When Co2 Pd1 Pt1 [P4/mmm] is calculated with DFT (r2SCAN), the magnetic moment is 1.3 μ_B/atom.
We ran MACE-MPA-0+D3(BJ) (machine-learned potential) on Cu2 Ge1 O3 [Cc] and found that its mean atomic volume is 12 A^3/atom.
When O5 Se1 Ti6 [P-62m] is calculated with MACE-MPA-0 (machine-learned potential), the mean atomic volume is 11 A^3/atom.
When Ag1 Mg1 Ni1 Sc1 [F-43m] (fixed MgScPdNi cell) is calculated with DFT-PBEsol (remark: without LO-TO splitting), the top zone-centre optical mode is 295 cm⁻¹.